Calculated properties

- ordered Hf0.5Zr0.5O2 [Pc, monoclinic], F_O defect, O site, 1 Hf + 2 Zr neighbours at a mean 2.11 Å, net moment 1 μB at charge 0 and 0 μB at charge -1: DD-r²SCAN (remark: a lower electronic state was found; the host also self-traps holes; such values missed their lab check) photon energy of vertical emission on hole capture at charge -1, if radiative 4.43 eV
- reaction in which the OH⁻ anion, accompanied by the N(CH3)4⁺ cation, splits the Si–O bond of Si(CH3)(OH)2–OSi(OH)3 (a cluster model of a low-permittivity organosilicate) in water, explicit solvation by 3 extra waters, 1 molar etchant in preassociated form, associative channel: ωB97M-V/SMD//B3LYP-D4 (remark: this method missed its lab check) Gibbs energy change ΔG for forming the prereaction complex from the separated reactants at 25 °C -32.1 kJ/mol, ΔG_TS1 relative to the sum of the isolated reactants (Si–O bond making, T = 25 °C) 28.8 kJ/mol, Gibbs free energy change for forming the intermediate adduct from the separated reactants at 25 °C 13.2 kJ/mol, Gibbs free energy of TS2 (Si–O bond cleavage) relative to the separated reactants at 25 °C 32.9 kJ/mol, ΔG(separated reactants → product complex) at 25 °C -19.6 kJ/mol
- junction of two Si-terminated CaF2-type CoSi2(111) electrodes separated by a layer of Cl with an areal density of 8.2 atoms nm⁻², from bottom to top, no twist between close-packed directions, aligned leads: r²SCAN + Landauer transport (remark: this method missed its lab check on sharp joins of pure metals; an idealized interface; a lead's crystal is distorted beside the interface; a lower structure may exist) RA 99.4 fΩ m², Landauer–Büttiker conductance per unit area 0.009937 ×10¹⁵ S/m²
- *CH2CHCH2O → *CH2CHCH2 + *O over Ni(111): optB88-vdW//rev-vdW-DF2 (remark: the same calculation in rev-vdW-DF2 missed its lab check) ETS − EIS, with the adsorbed reactant as initial state 0.47 eV
- the gas-phase dissociative electron attachment e⁻ + CrO2(NEtMe)2 → CrO(NEtMe)2⁻ + O: PBE0-D3(BJ)//ωB97X-D3(BJ) (remark: not checked against measurements; the double hybrid and the other functionals disagree) thermochemical onset at 0 K 3.30 eV
- beta-gallium(III) oxide, Ca_Ga defect, 4i site, CN = 6 (O), mean d = 2.00 Å: HSE06 off-centre displacement of the Ca atom at charge +1 0.08 Å
- SiH3CH3* dissociating to SiH2CH3* + H* on Ni/Si-terminated NiSi(111) at 1.9 Me-amd/nm², 1.54 nm² cell, Me-amd: N,N'-dimethylacetamidinate: harmonic transition-state theory on rev-vdW-DF2 (remark: this method missed its lab check on clean surfaces' barriers; the search may have missed a lower arrangement of the layer) lg(k_fwd/s⁻¹) at 200 °C 7.5, lg(k_fwd/s⁻¹) at 300 °C 8.2, lg(k_fwd/s⁻¹) at 400 °C 8.7, log10 of the reactive sticking coefficient at 300 °C, neglecting site blocking by the layer -3.8
- bare wurtzite ZnO(10-10), reaction H2 → H* + H* (dissociative adsorption), lateral cell size 1.34 nm²: HSE06-D3(BJ)//r²SCAN+rVV10 (remark: a product with both H on O may be much lower) calculated band gap of the thin slab with adsorbed products (surface states included) 2.43 eV
- amorphous Ga-Zn oxide (Ga:Zn = 1:1), O vacancy holding one H (charge 0; as H on metal; the missing O was bonded to 2 Ga and 1 Zn; nearest metals Ga at 1.8 Å, Ga at 1.8 Å, Ga at 3.5 Å, Zn at 3.6 Å and Zn at 3.6 Å): LAK on r²SCAN geometries (remark: not checked against measurements; a learned potential made the glass; this form is never the stable one in HSE06) overall ESR hyperfine broadening from In, Ga and H nuclei (standard deviation σ) 181.2 mT, second-moment width √M2 of the full In, Ga and H ESR hyperfine envelope omitting the nucleus with the largest share of M2 7.1 mT, unpaired-spin participation ratio relative to the cell size (about 160 atoms) 0.024
- polar orthorhombic (Pca21) Hf0.5Zr0.5O2 with Tm on 12.5% of the cation sites and compensating vacancies on 3.12% of the O sites, stress-free, one quasi-random Hf14Zr14Tm4O62 cell, single domain, axis 1 the long one and 3 along the polarization as counted from fluorite: r2SCAN (remark: not checked against measurements; functionals disagree widely) piezoelectric coefficient d33 -0.5 pm/V, thin-film piezoelectric coefficient d33,f along c, substrate-clamped -1.18 pm/V
- MoOCl4* → MoOCl3* + Cl* on Mo(110) precovered with 14.3 Al/nm², lateral cell area: 1.12 nm²: rev-vdW-DF2 (remark: this method missed its lab check on clean surfaces' barriers; it may split as it lands) ETS − EIS, with the adsorbed reactant as initial state 0.16 eV
- bulk Al2O3 crystal [R-3c], etch reaction 1/2 Al2O3(s) + 3 HCl(g) + 2 CH3CN(g) → AlCl3(CH3CN)2(g) + 1.5 H2O(g): rev-vdW-DF2//r²SCAN+rVV10 (remark: only r2SCAN+rVV10 has a lab check's verdict) energy of the overall reaction per atom removed -0.21 eV
- SiC [P63mc], Si on C's site at the threading edge (a-type) dislocation, 4H polytype, Burgers vector 1/3⟨11-20⟩, line along [0001], glide plane (1-100), lowest core structure found, one defect per 10.1 Å of line: r2SCAN (remark: not checked against measurements) core-site defect level (+1/0) above bulk Ev 0.86 eV, charge transition level ε(+1/0) in the bulk, relative to the VBM 0.06 eV
- HCl-modified a-HfO2 (0.8 HCl per nm² added to the bare surface), recoil ejection of HfCl from the surface, E_recoil = 25.37 eV applied to HfCl as a whole along the outward surface normal, 5 Hf-O surface bonds, Hf 2.21 Å below the topmost atom, 1.19 nm² cell, 0 K, single trajectory, desorbing fragment = kicked atoms and any ligands dragged along, minus those lost: r²SCAN molecular dynamics (remark: may be off, as the trajectory didn't conserve energy well; a learned potential made the glass) normal kinetic energy of the departing fragment at 98.8 fs 7.64 eV, normal kinetic energy of the departing fragment at 118.3 fs 6.87 eV, normal kinetic energy of the departing fragment at 140.8 fs 5.24 eV, normal kinetic energy of the departing fragment at 163.3 fs 4.80 eV, normal kinetic energy of the departing fragment at 188.8 fs 4.24 eV, normal kinetic energy of the departing fragment at 214.3 fs 3.94 eV
- gaseous Si(CF3)F2, name: difluoro(trifluoromethyl)silicon: binary-encounter-Bethe (BEB) theory on G0W0 levels//ωB97X-D3(BJ) (remark: not checked against measurements) total electron-impact ionization cross section at 100 eV 9.63 Å², total electron-impact ionization cross section at 200 eV 8.81 Å², total electron-impact ionization cross section at 500 eV 5.81 Å², total electron-impact ionization cross section at 1000 eV 3.70 Å²
- hydroxylated monoclinic ZrO2(-111) surface (4.5 bridging OH/nm²), C atom (bonded to 3 H and C; one of 4 alike) of intact adsorbed Zr(NEtMe)4, coverage = 0.75/nm2: HSE06 ΔSCF on r²SCAN+rVV10 geometries (remark: not checked against measurements; a bond of the surface opens) C 1s CLS referenced to C bonded to 3 H and C in the free Zr(NEtMe)4 molecule -0.72 eV
- the reaction Zr(C2H5)CpCl2* + H* → ZrCpCl2* + C2H6* on Al-terminated D023-ZrAl3(110): harmonic transition-state theory on optB88-vdW//rev-vdW-DF2 (remark: the same calculation in rev-vdW-DF2 missed its lab check on barriers; a bond is so stretched that an adsorbate may be little more than its pieces; the barrier may be far too high, as the path may not begin at the reactant's lowest pose; the path may not begin at the reactant's pose) log₁₀(k1/s⁻¹), forward step, per site with θ = 1 for each adsorbed reactant, T = 200 °C 5.1, log₁₀(k1/s⁻¹), forward step, per site with θ = 1 for each adsorbed reactant, T = 300 °C 6.4, log₁₀(k1/s⁻¹), forward step, per site with θ = 1 for each adsorbed reactant, T = 400 °C 7.4
- the reaction Ir(CH2CHCH2)(CO)3* → Ir(CO)3* + CH2CHCH2* on Ir(100): r²SCAN+rVV10//rev-vdW-DF2 (remark: this method puts whole depositions too far uphill) reaction energy at infinite separation of the adsorbed species -0.53 eV
- a-GaZnO (Ga:Zn = 1:5), O atom (bonded to 1 Ga and 3 Zn at 1.83 to 2.04 Å), sample 6, generated by quenching, no defect introduced: r2SCAN (remark: such values missed their lab check; a learned potential made the glass) ¹⁷O quadrupole coupling C_Q (eQV_zz/h) 2.77 MHz, EFG tensor asymmetry 0.35
- B diffusion along the coincidence interface of Mo(110) with Si-terminated 3C-SiC(111), domain-matched at 6:5 surface unit cells, 19.5° twist, SiC carrying strains of 2.3% and 0.2%: PBEsol (remark: the same calculation in r2SCAN missed its lab check; an idealized interface) E(substitutional B) − E(most stable B state there) 0.56 eV
- amorphous SiO2 with 4.1 OH per nm², reaction O-H* + O-SiH2Me* → (O)2SiHMe* + H2 (later ligand exchange; following O-H* + SiH3Me → O-SiH2Me* + H2; the grafted Si is bonded to one O of the surface), 1.45 nm² cell: transition-state theory on rev-vdW-DF2//r²SCAN+rVV10 (remark: r2SCAN+rVV10 missed its lab check on barriers; one patch of a glass that a learned potential made) log10 of k in 1/s for the activated step at a temperature of 100 °C -3.6, log10 of k in 1/s for the activated step at a temperature of 200 °C -0.3, log10 of k in 1/s for the activated step at a temperature of 300 °C 1.7, log10 of k in 1/s for the activated step at a temperature of 400 °C 3.2
- osmium [P6_3/mmc, hexagonal], diffusion of interstitial N, along [001], the fastest diffusion direction, p(NH3) = p(H2) = 1 bar, assuming a dilute solution and no compound formation: PBEsol + harmonic transition-state theory on rescaled r²SCAN geometries and vibrations (remark: the same calculation in r2SCAN missed its lab check on diffusivities; reaching this path from the most stable site may cost more) log₁₀[Φ/(atoms m⁻¹ s⁻¹)] at 100 °C -45.9, log₁₀[Φ/(atoms m⁻¹ s⁻¹)] at 400 °C -14.9, log₁₀[Φ/(atoms m⁻¹ s⁻¹)] at 800 °C -0.4
- a-InZnO (In:Zn = 1:3), O atom (bonded to 1 In and 3 Zn; 3.55 Å from the defect) at an O vacancy (charge 0; the missing O was bonded to 2 In and 1 Zn; nearest metals Zn at 1.2 Å, In at 1.9 Å, In at 2.1 Å, Zn at 3.2 Å and Zn at 3.4 Å): r2SCAN (remark: not checked against measurements; a learned potential made the glass; with the core hole its sign may differ) initial-state contribution to the O 1s binding energy shift from the average over O atoms in the defect-free film -0.04 eV, initial-state O 1s core-level shift (CLS) from the same atom's binding energy in the pristine structure -0.01 eV
- otherwise H-covered Si(110), band of the scissor of SiH2 bonded to Ge and Si (one mode per cell) at the reacting site after the step Si2H6(g) → Si2H5* + H* (at two bonded surface atoms (bare Si and bare Ge)), 1.3 nm² cell: rev-vdW-DF2 (remark: the product may have lower forms) harmonic wavenumber 881 cm⁻¹
- trimolybdenum silicide [Pm-3n, cubic], one Cl atom captured by the Si monovacancy, Cl in 12-fold Mo coordination: RPBE on rescaled r²SCAN geometries (remark: not checked against measurements) ZPE-uncorrected E_bind(Cl_i–vacancy) with attraction taken as positive 5.84 eV, Cl–vacancy binding energy (relative to interstitial Cl, positive for attraction, with r2SCAN ZPE correction) 5.89 eV
- zirconium mononitride [Fm-3m, cubic], Cr replacing Zr at the metal-centered coherent twin boundary (cations on the twin plane), (111),: r2SCAN magnetic moment of the chromium atom on the lattice site closest to the fault 2.86 μ_B, μ(Cr) far from the fault 2.58 μ_B
- hydrolysis of the Si–Si bond in the SiGe cluster model Si(OH)3-Si(SiH3)(GeH3)2 in aqueous solution, 3 additional explicit water molecules, pure water, associative mechanism: PBE0-D3(BJ)/SMD//B3LYP-D4 (remark: this method missed its lab check) Gibbs energy change ΔG for forming the prereaction complex from the separated reactants at 25 °C -1.3 kJ/mol, ΔG_TS1 relative to the sum of the isolated reactants (Si–O bond making, T = 25 °C) 60.5 kJ/mol, ΔG of the first intermediate (adduct) vs. separated reactants at 25 °C 48.6 kJ/mol, TS2 free energy referenced to the infinitely separated reactants (Si–Si bond rupture and H transfer, 25 °C) 76.7 kJ/mol, Gibbs free energy of the second intermediate (bond cleaved, new group on the central atom) relative to the separated reactants at 25 °C 41.1 kJ/mol, ΔG(separated reactants → product complex) at 25 °C -70.1 kJ/mol
- H-covered AlN(000-1), reaction CH3(g) + H* → CH4(g) (abstraction by a radical) at a surface N atom, H on three top atoms in four, 1.00 nm² cell: RPBE//r²SCAN+rVV10 (remark: r2SCAN+rVV10 missed its lab check on barriers) Ea (from the adsorbed state) 0.44 eV, barrier height measured from the separated reactants 0.47 eV, back-reaction barrier from the surface-bound products 0.52 eV
- (101)-oriented anatase TiO2 with a clean surface, reaction SiCl3* → SiCl2* + Cl* (further dissociation; following Si2Cl6 → SiCl3* + SiCl3*; the grafted Si is bonded to one O of the surface; SiCl3 = trichlorosilyl), lateral cell area of 1.16 nm²: r²SCAN+rVV10 (remark: not checked against measurements; other bonds change too; the initial surface has a lower form) ΔrE -2.10 eV
- Ni at an Al site of the [001] Σ5 (310) symmetric tilt grain boundary in θ-CuAl2, solute concentration at the boundary of 1 atom/0.91 nm²: PBEsol (remark: not checked against measurements) change in ideal work of separation per segregant atom, Rice-Wang thermodynamic model, segregant at its most favourable site on either fracture surface (negative if embrittling) 0.42 eV
- gaseous BMe(OH2), name: aqua(methyl)boron: G0W0@ωB97X-D3(BJ)//ωB97X-D3(BJ) (remark: not checked against measurements) EB of occupied level 7 (numbered from the HOMO, degenerate levels grouped) 24.2 eV, EB of occupied level 8 (numbered from the HOMO, degenerate levels grouped) 31.0 eV
- ZnTe [F-43m], C on Te's site, charge -2, no free-carrier scattering, 1e20 defects/cm³: HSE06 (partly with r²SCAN force constants) + T-matrix and Boltzmann transport (remark: the same calculation in r2SCAN missed its lab check on dopants that give free carriers; the defect's scattering is probably a little low) lattice thermal conductivity at 300 K with defect scattering from force-constant changes only 11.9 W/(m·K)